* zinc-blende Si0.5Ge0.5 (#216): GFN1-xTB (tight binding) mean atomic volume 23 A^3/atom
* ordered CdS0.2Te0.8 (#160), uniaxial strain ∥ [1-100]: +1.6%: HSE06 mean ε_trans -0.516 %
* Ba2Ir (#186): PBEsol (remark: without LO-TO splitting) highest-frequency Γ mode without LO–TO splitting 109 cm-1
* HfSn4S3Se7 (#156): rVV10 mean atomic volume 26 A^3/atom